the product complex of the gas-phase ligand exchange Ru(acac)2(CO)2 + AlH3 → RuH(acac)(CO)2 + AlH2(acac) (singlet; acac: acetylacetonate) was studied in ωB97X-D3(BJ), where its O-Al Mayer bond order (additional bond between the two reactants) equals 0.41 and its total Hirshfeld charge on the first reactant's atoms equals 0.07 e.